formula; symmetry; system; theory; result
CsRbNa2S2; P4mm; -; PBEsol+D4; εs 8.9
MgZn2Sc2O6; R3m; -; r²SCAN; cell volume per atom 12.1 Å^3/atom
Ga5AlAs4Sb2; Pmm2, No. 25; in the unit cell of Ga5AlP4Sb2; HSE; computed smallest valence-to-conduction band gap at the same k-point 1.093 eV
Sc3SeP2; Immm, No. 71; -; GGA-PBEsol; frequency of the lowest Γ-point optical mode (negative values denote imaginary frequencies) 122.3 cm-1